Relaxed structures from a DFT study of Na on Al's site in InAl3P4 (P-43m)

They can include metastable forms and reference structures, such as a clean host or a free molecule. Learned potentials proposed many of the starting structures, and made any amorphous part.

A periodic cell (Al35In12NaP48, charge +4), relaxed in r2SCAN:
96
Lattice="5.5794 11.1589 5.5794 5.5794 5.5794 -11.1589 -5.5794 11.1589 -5.5794" pbc="T T T"
P 1.414 18.216 -15.219
P 4.077 12.63 -12.638
P 1.446 15.282 -12.597
P 4.094 23.746 -12.617
Na 1.409 18.067 -12.48
Al 2.801 13.984 -11.134
In -0.129 16.566 -10.968
Al 2.93 19.583 -11.026
P 1.387 12.662 -9.729
P 4.124 15.303 -9.696
P 1.452 18.175 -9.691
P 4.179 20.947 -9.659
P 7.034 12.623 -9.64
P -1.596 15.182 -9.605
P 5.579 8.477 -8.475
Al 2.846 5.575 -8.418
Al 5.57 14.003 -8.359
Al 5.567 19.511 -8.383
Al 5.584 25.093 -8.369
Al -0.048 13.95 -8.287
Al 2.793 16.732 -8.339
Al 0.005 19.519 -8.345
Al 2.767 22.33 -8.339
Al 2.485 11.512 -8.064
P 4.246 7.096 -7.103
P 6.992 9.639 -7.059
P 1.487 9.686 -7.073
P 6.996 20.917 -7.062
P -1.504 12.586 -6.989
P 4.156 12.664 -6.989
P 1.446 15.283 -7.014
P 7.039 15.289 -7.022
P 4.12 18.209 -7.029
P 1.452 20.855 -7.03
P 4.115 23.79 -7.035
Al 8.058 19.224 -5.927
Al 2.853 8.413 -5.583
In 5.557 11.14 -5.551
In 0.035 11.184 -5.569
Al 8.36 13.927 -5.589
In 5.568 16.738 -5.585
In 11.126 16.719 -5.56
In 0.005 16.755 -5.561
Al 2.768 19.522 -5.573
In 5.511 22.31 -5.565
Al -2.784 13.975 -5.538
Al 2.789 13.997 -5.528
P 1.497 7.029 -4.174
P -1.389 9.63 -4.2
P 4.136 9.699 -4.096
P 1.481 12.617 -4.106
P 7.04 12.598 -4.137
P 9.708 15.25 -4.133
P -1.438 15.274 -4.116
P 4.148 15.305 -4.103
P 1.455 18.199 -4.105
P 7.065 18.229 -4.103
P 4.087 20.868 -4.119
Al 2.757 5.599 -2.759
Al 0.058 8.358 -2.811
Al -2.644 11.029 -2.846
Al 2.805 11.163 -2.768
Al 0.027 13.954 -2.784
Al 5.602 13.954 -2.797
Al -2.775 16.703 -2.809
Al 2.789 16.741 -2.791
Al -0.017 19.511 -2.781
Al 5.542 19.553 -2.818
Al 2.751 22.312 -2.783
P -1.428 12.609 -1.452
P 4.138 12.63 -1.464
P 1.467 15.285 -1.456
P 7.069 15.322 -1.477
P 4.131 18.201 -1.482
P 1.416 4.071 -1.439
P 4.115 7.022 -1.449
P 1.463 9.694 -1.45
P 1.431 20.87 -1.438
In 0.195 5.804 -0.19
Al 2.804 8.369 -0.003
In 5.556 11.142 -0.014
In 0.031 11.152 0.015
Al 2.795 13.944 -0.016
Al 8.308 13.911 -0.024
In 5.582 16.748 -0.033
In 0.038 16.768 -0.027
Al 2.777 19.503 -0.042
P 4.126 9.678 1.45
P 4.13 15.293 1.419
P 1.469 12.623 1.461
P 7.004 12.594 1.451
P 1.471 18.209 1.456
Al 2.774 11.111 2.747
Al 5.551 13.948 2.732
Al 2.799 16.724 2.734
P 4.147 12.571 4.073

A periodic cell (Al35In12NaP48, charge -1, atomic moments summing to 0.5 μB), relaxed in r2SCAN:
96
Lattice="5.5794 11.1589 5.5794 5.5794 5.5794 -11.1589 -5.5794 11.1589 -5.5794" pbc="T T T"
Al -0.004 13.957 -13.949
P 4.098 12.618 -12.617
P 1.444 15.297 -12.614
In 5.578 5.588 -11.151
Al 2.773 13.954 -11.165
In -0.042 16.758 -11.174
In 5.573 22.323 -11.153
In 5.534 11.147 -11.138
Al 2.841 19.537 -11.131
P 3.955 9.79 -9.797
P 1.421 12.649 -9.715
P -1.479 15.279 -9.696
P 4.125 15.271 -9.707
P 1.457 18.191 -9.717
P 7.042 18.179 -9.693
P 4.154 20.864 -9.668
P 7.033 23.776 -9.698
Na 5.605 8.325 -8.38
Al -2.784 11.159 -8.377
Al 2.737 11.169 -8.403
Al 5.579 13.928 -8.373
Al -0.005 13.974 -8.392
Al 2.779 16.726 -8.385
Al 8.372 16.72 -8.358
Al 5.58 19.513 -8.367
Al 2.784 22.314 -8.369
Al 8.36 22.308 -8.368
P -1.429 12.618 -7.077
P 4.112 12.596 -7.052
P 4.106 18.184 -7.051
P 6.998 20.86 -7.063
P 1.439 9.696 -7.035
P 1.459 15.276 -7.037
P 7.026 15.268 -7.031
P 9.681 18.193 -7.025
P 1.447 20.854 -7.043
P 4.111 23.781 -7.042
P 3.919 6.91 -6.935
P 7.236 9.809 -6.927
Al 2.728 8.33 -5.555
Al -2.785 8.36 -5.575
In 5.59 11.134 -5.61
In -0.01 11.154 -5.593
Al 2.787 13.923 -5.59
Al 8.373 13.947 -5.572
Al -2.736 13.953 -5.615
In 0.015 16.744 -5.585
In 5.563 16.731 -5.587
Al 2.79 19.524 -5.589
Al 8.319 19.551 -5.589
In 5.576 22.324 -5.589
P -3.891 12.458 -4.269
P 1.416 7.01 -4.074
P -1.412 9.66 -4.132
P 4.118 9.684 -4.147
P 1.451 12.6 -4.127
P 7.025 12.611 -4.12
P -1.43 15.29 -4.13
P 4.112 15.264 -4.136
P 9.692 15.29 -4.116
P 1.473 18.192 -4.123
P 7.009 18.178 -4.131
P 4.123 20.857 -4.135
Al 2.775 5.564 -2.773
Al -0.007 8.341 -2.76
Al 5.574 8.357 -2.806
Al -2.725 11.105 -2.791
Al 2.782 11.126 -2.806
Al 0.003 13.939 -2.791
Al 5.539 13.908 -2.794
Al 2.788 16.718 -2.789
Al 8.297 16.695 -2.768
Al -2.73 16.766 -2.77
Al 0.031 19.547 -2.797
Al 5.574 19.519 -2.791
P 4.121 7.032 -1.456
P 4.09 12.587 -1.458
P 6.972 15.225 -1.455
P -1.412 18.242 -1.456
P 4.114 18.181 -1.461
P 1.473 20.863 -1.459
P 1.438 4.119 -1.436
P 1.457 9.688 -1.449
P -1.437 12.602 -1.449
P 1.448 15.278 -1.446
Al 2.784 8.352 0.008
In 0.01 11.148 0.006
In 5.575 11.156 -0.005
Al 2.781 13.938 0.007
Al 8.354 13.943 0.001
In 5.571 16.729 0.006
P 1.46 7.013 1.46
P 4.128 9.696 1.451
P 7.025 12.61 1.461
P 4.116 15.27 1.46
Al 5.57 13.939 2.806

A periodic cell (Al35In12NaP48, charge +1, atomic moments summing to 1.5 μB), relaxed in r2SCAN:
96
Lattice="5.5794 11.1589 5.5794 5.5794 5.5794 -11.1589 -5.5794 11.1589 -5.5794" pbc="T T T"
P 4.1 12.617 -12.612
P 1.457 15.277 -12.614
In 5.583 5.599 -11.139
Al 2.79 13.957 -11.146
In 0.035 16.712 -11.121
Al 2.84 19.513 -11.13
P 3.831 9.961 -9.954
P 1.414 12.657 -9.709
P -1.48 15.266 -9.683
P 4.132 15.28 -9.701
P 1.472 18.194 -9.689
P 7.044 18.186 -9.687
P 4.144 20.869 -9.686
P 7.04 23.777 -9.691
Na 5.383 8.402 -8.35
Al -2.789 11.161 -8.364
Al 5.584 13.95 -8.366
Al 2.798 16.727 -8.361
Al 0.006 19.524 -8.361
Al 5.566 19.509 -8.377
Al 2.785 22.306 -8.367
Al 8.359 22.305 -8.367
Al 5.573 25.103 -8.366
Al 2.699 11.231 -8.325
Al -0.01 13.973 -8.348
P 6.98 20.873 -7.06
P 1.439 9.697 -7.022
P -1.444 12.611 -7.044
P 4.123 12.617 -7.035
P 1.463 15.284 -7.026
P 7.034 15.279 -7.027
P 4.114 18.194 -7.033
P 9.694 18.189 -7.034
P 1.454 20.861 -7.028
P 4.104 23.783 -7.039
P 7.212 9.812 -6.928
P 3.853 6.796 -6.802
Al -2.789 8.367 -5.569
In 5.569 11.148 -5.582
In -0.005 11.171 -5.561
Al 2.787 13.944 -5.572
Al 8.367 13.942 -5.581
Al -2.746 13.959 -5.586
In 5.56 16.726 -5.584
In 0.018 16.755 -5.58
Al 2.791 19.531 -5.575
Al 8.28 19.492 -5.647
In 5.556 22.331 -5.579
Al 2.713 8.386 -5.504
P -3.971 12.534 -4.193
P 1.414 7.008 -4.079
P -1.432 9.676 -4.119
P 4.123 9.693 -4.116
P 1.461 12.615 -4.113
P 7.034 12.611 -4.118
P -1.422 15.288 -4.131
P 4.112 15.277 -4.122
P 9.7 15.281 -4.124
P 1.47 18.2 -4.115
P 7.022 18.181 -4.119
P 4.125 20.867 -4.12
Al 2.79 5.578 -2.772
Al -0.005 8.368 -2.759
Al -2.746 11.133 -2.777
Al 2.778 11.142 -2.786
Al 0.009 13.947 -2.779
Al 5.532 13.909 -2.796
Al 2.787 16.732 -2.783
Al 8.284 16.654 -2.802
Al -2.721 16.761 -2.798
Al 0.02 19.544 -2.792
Al 5.568 19.524 -2.787
P 4.125 7.038 -1.458
P -1.424 18.225 -1.45
P 4.114 18.198 -1.455
P 1.462 4.108 -1.45
P 1.463 9.688 -1.442
P -1.436 12.605 -1.447
P 4.092 12.597 -1.449
P 6.964 15.226 -1.443
P 1.458 15.283 -1.445
P 1.465 20.868 -1.444
In 0.061 5.619 -0.025
Al 2.804 8.367 0.007
In 0.019 11.153 0.009
In 5.578 11.164 0
Al 2.782 13.943 0.01
Al 8.351 13.939 0.005
In 0.005 16.743 0.004
In 5.554 16.736 0.005
P 1.479 7.039 1.475
P 4.136 9.701 1.454
P 7.03 12.611 1.47
P 4.115 15.276 1.465
Al 2.793 11.139 2.79
Al 5.572 13.946 2.794

A periodic cell (Al35In12NaP48, charge +3, atomic moments summing to 0.4 μB), relaxed in r2SCAN:
96
Lattice="5.5794 11.1589 5.5794 5.5794 5.5794 -11.1589 -5.5794 11.1589 -5.5794" pbc="T T T"
P 1.44 18.216 -15.215
Al 0.011 13.947 -13.953
P 4.11 12.615 -12.611
P 1.447 15.293 -12.595
P 4.094 23.754 -12.625
Na 1.415 18.059 -12.47
Al 2.812 13.976 -11.158
In 5.388 11.08 -11.041
Al 2.94 19.592 -11.023
In -0.134 16.563 -10.947
P 6.967 12.561 -9.695
P 1.399 12.68 -9.732
P 4.133 15.293 -9.694
P 1.461 18.179 -9.683
P 4.191 20.952 -9.65
P -1.607 15.193 -9.569
P 5.6 8.475 -8.467
Al 2.85 5.592 -8.414
Al -0.006 8.402 -8.393
Al 5.601 13.979 -8.371
Al 5.589 19.518 -8.37
Al -0.034 13.947 -8.286
Al 2.809 16.73 -8.34
Al 0.007 19.524 -8.341
Al 2.773 22.34 -8.336
Al 2.627 11.42 -8.226
P 4.25 7.088 -7.082
P 1.519 9.709 -7.091
P 7.008 20.934 -7.067
P 7.013 9.644 -7.05
P -1.497 12.595 -6.985
P 4.16 12.66 -7.011
P 1.453 15.289 -7.013
P 7.049 15.296 -7.028
P 4.131 18.215 -7.027
P 1.456 20.864 -7.024
P 4.118 23.805 -7.033
Al 8.195 19.386 -5.83
In 0.007 5.597 -5.596
Al 2.854 8.418 -5.585
In 0.058 11.185 -5.584
In 5.562 11.152 -5.563
Al 8.367 13.939 -5.591
Al -2.799 13.998 -5.557
In 11.137 16.74 -5.563
In 0.007 16.759 -5.557
In 5.602 16.763 -5.586
Al 2.781 19.531 -5.57
In 5.532 22.33 -5.57
Al 2.802 13.991 -5.544
P 1.505 7.038 -4.165
P -1.36 9.628 -4.186
P 4.144 9.708 -4.098
P 1.491 12.624 -4.108
P 7.045 12.607 -4.137
P -1.442 15.28 -4.113
P 4.162 15.316 -4.116
P 9.714 15.266 -4.135
P 1.461 18.209 -4.104
P 7.096 18.256 -4.115
P 4.108 20.877 -4.119
Al 0.005 2.812 -2.816
Al -2.77 5.604 -2.829
Al 0.065 8.332 -2.771
Al -2.628 11.031 -2.848
Al 2.811 11.169 -2.764
Al 0.032 13.963 -2.787
Al 5.607 13.965 -2.796
Al 2.803 16.749 -2.794
Al -0.017 19.524 -2.783
Al 2.765 22.321 -2.786
Al 2.715 5.607 -2.705
P 4.145 12.638 -1.459
P 1.476 15.294 -1.456
P 7.073 15.333 -1.472
P 4.146 18.212 -1.483
P 1.359 4.132 -1.371
P 4.118 7.031 -1.442
P 1.471 9.701 -1.446
P -1.417 12.614 -1.446
P 1.44 20.879 -1.439
Al 2.76 8.331 0.007
In 0.036 11.15 0.025
In 5.547 11.138 0
Al 8.316 13.925 -0.012
Al 2.808 13.959 -0.006
In 0.039 16.778 -0.032
Al 2.794 19.52 -0.037
P 4.138 15.303 1.44
P 1.474 18.223 1.445
P 4.102 9.669 1.451
P 1.478 12.631 1.462
P 7.006 12.599 1.452
Al 2.784 5.57 2.752
Al 2.787 11.135 2.765
P 4.155 12.604 4.086

A periodic cell (Al35In12NaP48, atomic moments summing to 1 μB), relaxed in r2SCAN:
96
Lattice="5.5794 11.1589 5.5794 5.5794 5.5794 -11.1589 -5.5794 11.1589 -5.5794" pbc="T T T"
Al 2.783 11.16 -13.943
P 4.119 12.605 -12.606
P 1.46 15.293 -12.63
In 5.57 5.618 -11.165
Al 2.762 8.421 -11.16
In -0.002 11.179 -11.177
Al 2.789 13.948 -11.171
In 5.528 11.117 -11.107
In 0.029 16.724 -11.135
Al 2.867 19.537 -11.122
P 4.021 9.709 -9.714
P 1.43 12.654 -9.722
P -1.487 15.282 -9.699
P 4.131 15.282 -9.721
P 1.471 18.21 -9.708
P 4.169 20.881 -9.673
Al -2.784 11.173 -8.386
Al 2.757 11.164 -8.434
Al 5.581 13.937 -8.383
Al 0.007 13.975 -8.393
Al 2.797 16.732 -8.385
Al 5.591 19.525 -8.368
Al 2.783 22.321 -8.381
Al 5.571 25.12 -8.379
Na 5.603 8.219 -8.215
P 1.429 9.724 -7.055
P -1.431 12.63 -7.082
P 4.102 12.609 -7.07
P 4.112 18.201 -7.057
P 7.007 20.87 -7.056
P 4.108 23.791 -7.051
P 1.461 15.291 -7.05
P 7.026 15.283 -7.046
P 9.681 18.218 -7.037
P 1.447 20.871 -7.048
P 7.264 9.834 -6.907
P 3.802 6.785 -6.799
Al -2.791 8.376 -5.578
In -0.013 11.175 -5.59
In 5.575 11.159 -5.627
Al 2.786 13.941 -5.601
Al -2.734 13.978 -5.628
Al 8.365 13.955 -5.594
In 5.558 16.738 -5.599
In 0.018 16.759 -5.598
Al 2.791 19.539 -5.596
Al 2.688 8.418 -5.53
P -3.894 12.478 -4.269
P 1.416 7.017 -4.098
P -1.412 9.669 -4.135
P 4.125 9.711 -4.149
P 1.455 12.617 -4.135
P 7.027 12.621 -4.135
P -1.427 15.302 -4.144
P 4.107 15.278 -4.144
P 9.696 15.298 -4.137
P 1.47 18.21 -4.134
P 7.005 18.2 -4.147
P 4.122 20.876 -4.145
Al -0.005 2.797 -2.786
Al 2.774 5.584 -2.778
Al -0.009 8.351 -2.76
Al 5.576 8.376 -2.804
Al -2.715 11.12 -2.792
Al 2.776 11.146 -2.806
Al 5.533 13.92 -2.812
Al 0.006 13.954 -2.8
Al 2.783 16.734 -2.801
Al 8.255 16.67 -2.838
Al -2.724 16.782 -2.801
Al 5.565 19.532 -2.801
Al 0.029 19.559 -2.802
P 4.123 7.045 -1.472
P 1.461 9.692 -1.458
P -1.431 12.614 -1.456
P 4.091 12.605 -1.468
P 6.96 15.239 -1.457
P 1.451 15.29 -1.458
P -1.413 18.247 -1.463
P 4.103 18.203 -1.473
P 1.471 20.885 -1.459
P 1.44 4.134 -1.445
Al 2.789 8.362 0
In 0.023 11.158 0
In 5.569 11.168 -0.012
Al 8.349 13.948 -0.013
Al 2.781 13.951 -0.002
In 5.547 16.746 -0.007
In 0.005 16.757 -0.004
P 1.46 7.024 1.448
P 4.129 9.705 1.447
P 1.468 12.613 1.462
P 7.025 12.621 1.452
P 4.112 15.284 1.455
P 1.46 18.209 1.461
Al 2.797 11.156 2.791

A periodic cell (Al17In6NaP24, charge +4), relaxed in HSE06:
48
Lattice="-5.5794 -5.5794 5.5794 -5.5794 5.5794 5.5794 -5.5794 0 -11.1589" pbc="T T T"
P -6.947 1.565 -7.147
Al -8.376 2.865 -5.671
Al -8.447 -2.706 -5.572
In -5.736 -0.13 -5.443
P -9.73 1.529 -4.158
P -9.814 -4.045 -4.096
P -7.166 -1.495 -4.038
P -11.226 -2.628 -2.946
Al -2.842 0.021 -2.855
Al -5.593 -2.789 -2.792
Al -8.45 0.046 -2.82
Al -5.653 2.784 -2.846
Al -11.207 2.88 -2.836
P -7.059 -4.098 -1.472
P -9.812 -1.478 -1.535
P -4.169 -1.399 -1.5
P -7.112 1.48 -1.497
P -9.763 4.181 -1.485
Na -9.799 -4.186 -1.363
P -12.645 1.554 -1.439
In -11.215 0.031 -0.053
In -5.603 0.074 -0.072
Al -8.436 2.815 -0.057
In -0.093 0.051 -0.007
Al -8.276 -2.677 0.081
P -9.751 -4.091 1.41
P -12.62 -1.461 1.357
P -1.502 -1.421 1.407
P -9.772 1.486 1.381
P -4.155 1.551 1.445
P -7.125 4.146 1.399
P -7.033 -1.301 1.457
Al -5.628 -2.684 2.73
Al -13.874 -0.065 2.698
Al -8.454 0.071 2.73
Al -2.762 0.087 2.685
Al -5.681 2.874 2.726
P -7.033 -4.093 4.035
P -9.812 -1.378 4.034
P -4.117 -1.393 4.061
P -7.15 1.518 4.084
Al -8.715 -3.028 5.204
In -5.418 0.281 5.306
Al -8.431 2.88 5.541
In -11.244 -0.004 5.572
P -9.804 1.54 6.946
Al -8.739 0.398 8.633
P -9.765 -1.404 9.662

A periodic cell (Al17In6NaP24, charge +3, net moment 1 μB), relaxed in HSE06 with forces of up to 0.19 eV/Å left:
48
Lattice="-5.5794 -5.5794 5.5794 -5.5794 5.5794 5.5794 -5.5794 0 -11.1589" pbc="T T T"
P -6.953 1.55 -7.135
Al -8.427 2.819 -5.68
Al -8.474 -2.694 -5.619
In -5.747 -0.135 -5.446
P -9.81 1.464 -4.232
P -9.798 -4.041 -4.101
P -7.19 -1.504 -4.043
P -11.221 -2.618 -2.954
Al -8.477 0.08 -2.853
Al -11.18 2.86 -2.864
Al -5.593 -2.779 -2.805
Al -2.831 0.041 -2.847
Al -5.636 2.789 -2.848
P -7.058 -4.093 -1.48
P -9.789 -1.472 -1.54
P -4.169 -1.389 -1.508
P -7.112 1.485 -1.512
P -12.642 1.563 -1.464
P -9.757 4.188 -1.495
Na -9.803 -4.187 -1.368
In -11.227 0.025 -0.07
In -5.575 0.111 -0.071
Al -8.425 2.829 -0.061
In -0.094 0.055 -0.012
Al -8.26 -2.656 0.078
P -12.634 -1.488 1.336
P -9.741 -4.089 1.396
P -1.51 -1.418 1.416
P -9.775 1.49 1.363
P -4.116 1.586 1.431
P -7.108 4.148 1.414
P -7.01 -1.283 1.462
Al -13.863 -0.064 2.678
Al -8.434 0.112 2.741
Al -2.796 0.086 2.714
Al -5.584 -2.667 2.751
Al -5.653 2.851 2.752
P -7.022 -4.068 4.034
P -9.794 -1.367 4.022
P -4.178 -1.324 4.114
P -7.091 1.499 4.102
Al -8.575 -2.875 5.286
Al -8.406 2.871 5.506
In -5.8 -0.057 5.613
In -11.228 0.003 5.569
P -9.788 1.557 6.934
Al -8.651 0.344 8.53
P -9.752 -1.385 9.651

A periodic cell (Al17In6NaP24, charge +2), relaxed in HSE06:
48
Lattice="-5.5794 -5.5794 5.5794 -5.5794 5.5794 5.5794 -5.5794 0 -11.1589" pbc="T T T"
P -6.951 1.525 -7.109
Al -8.508 -2.692 -5.653
Al -8.495 2.764 -5.672
In -5.739 -0.147 -5.44
P -9.934 1.353 -4.287
P -9.792 -4.064 -4.098
P -7.205 -1.511 -4.061
P -11.197 -2.668 -2.899
Al -8.514 0.081 -2.876
Al -11.195 2.833 -2.896
Al -5.596 -2.765 -2.811
Al -2.8 0.072 -2.825
Al -5.625 2.799 -2.836
P -7.045 -4.099 -1.483
P -9.783 -1.478 -1.507
P -4.164 -1.367 -1.518
P -12.672 1.539 -1.503
P -7.12 1.48 -1.521
P -9.763 4.166 -1.511
Na -9.765 -4.212 -1.339
In -11.26 0.027 -0.073
In -5.527 0.166 -0.062
Al -8.415 2.841 -0.058
Al -8.236 -2.644 0.087
P -12.662 -1.522 1.322
P -9.786 1.495 1.349
P -9.729 -4.085 1.405
P -1.527 -1.399 1.412
P -4.038 1.664 1.383
P -7.085 4.155 1.427
P -6.978 -1.26 1.455
Al -13.861 -0.077 2.67
Al -8.433 0.131 2.739
Al -2.841 0.098 2.723
Al -5.615 2.828 2.749
Al -5.561 -2.667 2.769
P -9.766 -1.374 4.017
P -7.041 -4 4.071
P -7.06 1.494 4.094
P -4.25 -1.273 4.166
In -5.681 -5.515 5.537
Al -8.307 -2.535 5.462
Al -8.392 2.87 5.473
In -11.2 -0.003 5.554
In -6.153 -0.284 5.722
P -9.779 1.569 6.918
Al -8.553 0.237 8.365
P -9.735 -1.374 9.634

A periodic cell (Al17In6NaP24, charge +1, net moment 3 μB), relaxed in HSE06:
48
Lattice="-5.5794 -5.5794 5.5794 -5.5794 5.5794 5.5794 -5.5794 0 -11.1589" pbc="T T T"
P -7.331 1.173 -6.764
In -11.167 -5.559 -5.554
Al -8.32 -2.787 -5.58
In -5.482 -0.036 -5.552
Al -8.462 2.816 -5.5
P -9.555 -4.203 -4.184
P -7.006 -1.457 -4.121
P -9.744 1.444 -4.07
Al -8.291 0.047 -2.807
Al -2.778 -0.019 -2.792
Al -11.18 2.802 -2.773
Na -11.373 -2.763 -2.75
P -7.005 -4.13 -1.462
P -4.112 -1.456 -1.456
P -12.602 1.451 -1.459
P -6.988 1.485 -1.458
P -9.678 4.113 -1.478
P -9.497 -1.347 -1.358
Al -8.293 -2.809 0.025
In -11.15 -0.006 -0.015
In -5.578 -0.012 -0.011
Al -8.354 2.786 -0.014
P -12.589 -1.475 1.43
P -9.696 1.464 1.438
P -7.03 4.124 1.44
P -9.66 -4.121 1.456
P -1.459 -1.454 1.456
P -7.022 -1.431 1.478
P -4.137 1.45 1.462
Al -11.141 -2.796 2.752
Al -5.629 -2.794 2.808
Al -2.885 -0.089 2.759
Al -13.888 -0.024 2.796
Al -8.371 0.018 2.778
Al -11.135 2.784 2.796
Al -5.591 2.801 2.777
P -7.052 -4.14 4.136
P -9.73 -1.436 4.071
P -7.044 1.476 4.112
P -4.141 4.123 4.132
P -4.164 -1.515 4.154
Al -8.464 -2.827 5.505
In -5.547 0.036 5.547
In -11.149 -0.007 5.574
Al -8.371 2.795 5.584
P -7.347 -1.197 6.788
P -9.755 1.504 7.028
Al -8.47 0.091 8.414

A periodic cell (Al17In6NaP24, net moment 2 μB), relaxed in HSE06:
48
Lattice="-5.5794 -5.5794 5.5794 -5.5794 5.5794 5.5794 -5.5794 0 -11.1589" pbc="T T T"
P -7.049 -1.453 -9.678
P -9.716 -1.522 -7.007
P -7.183 1.388 -6.98
Al -8.322 -2.836 -5.576
In -11.118 0.003 -5.603
In -5.591 0.014 -5.638
Al -8.419 2.742 -5.58
In -11.149 -5.563 -5.519
P -9.56 -4.188 -4.174
P -6.988 -1.472 -4.144
P -9.727 1.438 -4.09
Na -11.167 -2.599 -2.788
Al -2.791 -0.025 -2.791
Al -8.255 0.05 -2.844
Al -11.161 2.791 -2.789
P -7.008 -4.154 -1.472
P -12.595 1.438 -1.488
P -6.985 1.483 -1.462
P -9.692 4.124 -1.479
P -4.12 -1.471 -1.449
P -9.384 -1.234 -1.228
In -11.198 0.004 0.022
In -5.581 -0.018 -0.002
Al -8.368 2.793 -0.024
Al -8.267 -2.853 0.057
P -9.685 -4.157 1.433
P -12.606 -1.518 1.427
P -9.689 1.455 1.447
P -7.04 4.109 1.448
P -7.01 -1.454 1.495
P -4.154 1.426 1.473
Al -11.129 -2.804 2.741
Al -5.614 -2.805 2.837
Al -13.908 -0.034 2.752
Al -8.369 -0.002 2.789
Al -2.835 -0.034 2.83
Al -11.145 2.783 2.792
Al -5.596 2.784 2.788
P -7.057 -4.158 4.146
P -9.729 -1.455 4.081
P -7.051 1.454 4.134
P -4.172 4.108 4.146
Al -8.474 -2.853 5.523
In -11.158 -0.02 5.577
Al -8.371 2.795 5.604
P -7.359 -1.23 6.805
P -9.757 1.483 7.039
Al -8.488 0.053 8.422

A periodic cell (Al17In6NaP24, charge -2), relaxed in HSE06 with forces of up to 0.10 eV/Å left:
48
Lattice="-5.5794 -5.5794 5.5794 -5.5794 5.5794 5.5794 -5.5794 0 -11.1589" pbc="T T T"
Al -8.425 -0.044 -8.307
P -9.738 -1.515 -6.983
P -7.193 1.333 -6.943
Al -8.326 -2.853 -5.575
In -5.623 -0.013 -5.592
Al -8.416 2.725 -5.58
P -9.554 -4.239 -4.209
P -7.024 -1.482 -4.09
P -9.734 1.44 -4.086
Na -11.169 -2.76 -2.787
Al -5.587 -2.793 -2.759
Al -8.322 0.029 -2.753
Al -2.792 0 -2.79
Al -11.16 2.793 -2.789
P -12.588 1.443 -1.492
P -6.979 1.513 -1.466
P -9.693 4.139 -1.466
P -7.042 -4.141 -1.45
P -4.127 -1.447 -1.439
P -9.521 -1.34 -1.348
Al -8.325 -2.745 0.021
In -16.695 -0.011 0.013
In -11.122 -0.008 -0.022
In -5.597 0.007 0.008
Al -8.375 2.799 -0.015
P -9.677 -4.149 1.417
P -12.581 -1.512 1.401
P -7.034 4.135 1.438
P -7.012 -1.441 1.514
P -1.468 -1.44 1.468
P -4.123 1.44 1.452
P -9.713 1.491 1.469
Al -11.125 -2.793 2.726
Al -13.897 -0.043 2.725
Al -8.371 0.036 2.791
Al -5.576 2.791 2.761
Al -5.618 -2.793 2.853
P -9.729 -1.444 4.066
P -7.029 1.494 4.109
P -4.135 4.1 4.093
P -7.063 -4.15 4.161
Al -8.415 -2.748 5.559
In -11.142 0.007 5.568
In -5.614 -0.006 5.593
Al -8.366 2.799 5.596
P -7.219 -1.335 6.919
P -9.761 1.512 7.047
Al -8.416 0.029 8.331

A periodic cell (Al17In6NaP24, charge -1, net moment 1 μB), relaxed in HSE06:
48
Lattice="-5.5794 -5.5794 5.5794 -5.5794 5.5794 5.5794 -5.5794 0 -11.1589" pbc="T T T"
P -7.077 -1.446 -9.656
Al -8.442 -0.011 -8.293
P -7.177 1.367 -6.956
Al -8.272 -2.743 -5.631
In -5.625 0.022 -5.585
Al -8.416 2.731 -5.572
P -9.381 -4.395 -4.379
P -7.014 -1.455 -4.085
P -9.738 1.447 -4.086
Na -11.096 -2.891 -2.912
Al -5.578 -2.796 -2.771
Al -8.332 0.039 -2.755
Al -2.812 0.005 -2.784
Al -11.158 2.796 -2.785
P -12.587 1.436 -1.481
P -6.999 1.512 -1.457
P -7.024 -4.125 -1.43
P -9.529 -1.4 -1.399
P -4.141 -1.444 -1.436
P -9.712 4.138 -1.442
Al -8.329 -2.753 0.035
In -11.107 -0.038 -0.048
In -5.604 0.015 0.015
In -0.078 -0.035 -0.013
Al -8.375 2.801 0.002
P -9.692 -4.13 1.437
P -12.585 -1.497 1.4
P -7.022 -1.434 1.513
P -9.718 1.47 1.454
P -4.145 1.459 1.471
P -7.047 4.143 1.457
Al -11.137 -2.783 2.751
Al -5.622 -2.788 2.845
Al -13.841 -0.087 2.829
Al -8.377 0.036 2.799
Al -5.595 2.806 2.785
P -9.736 -1.434 4.082
P -7.049 1.502 4.122
P -4.136 4.127 4.125
P -7.095 -4.114 4.155
P -4.188 -1.483 4.178
Al -8.437 -2.73 5.584
In -11.146 0.001 5.592
In -5.646 0.013 5.612
Al -8.388 2.804 5.602
P -7.199 -1.359 6.956
P -9.761 1.507 7.057
Al -8.413 0.03 8.335

A periodic cell (Al17In6NaP24), relaxed in HSE06:
48
Lattice="-5.5794 -5.5794 5.5794 -5.5794 5.5794 5.5794 -5.5794 0 -11.1589" pbc="T T T"
P -7.062 -1.424 -9.67
P -9.743 -1.483 -6.982
P -7.269 1.35 -6.882
Al -8.287 -2.767 -5.605
In -5.578 0.035 -5.6
In -11.188 -5.542 -5.544
Al -8.465 2.809 -5.542
P -9.474 -4.242 -4.271
P -7.004 -1.437 -4.111
P -9.756 1.442 -4.08
Na -11.152 -2.78 -2.774
Al -5.571 -2.783 -2.777
Al -2.801 -0.002 -2.781
Al -8.308 0.055 -2.789
Al -11.169 2.824 -2.782
P -12.583 1.441 -1.488
P -7.005 1.509 -1.458
P -9.698 4.153 -1.47
P -7.004 -4.126 -1.439
P -4.133 -1.446 -1.44
P -9.459 -1.327 -1.307
In -11.143 -0.015 -0.02
In -5.611 0 -0.001
Al -8.376 2.812 -0.008
Al -8.286 -2.794 0.056
P -9.684 -4.123 1.445
P -12.595 -1.481 1.421
P -7.015 -1.435 1.515
P -9.698 1.471 1.458
P -4.176 1.454 1.462
P -7.049 4.134 1.459
Al -11.141 -2.786 2.754
Al -5.616 -2.788 2.848
Al -13.872 -0.019 2.794
Al -8.38 0.012 2.801
Al -2.883 -0.015 2.812
Al -5.614 2.795 2.799
P -9.74 -1.439 4.09
P -7.063 1.471 4.145
P -4.175 4.142 4.13
P -7.08 -4.122 4.152
Al -8.467 -2.791 5.553
In -11.147 -0.002 5.6
In -5.62 -0.019 5.616
Al -8.386 2.812 5.608
P -7.28 -1.345 6.921
P -9.755 1.508 7.057
Al -8.448 0.049 8.374
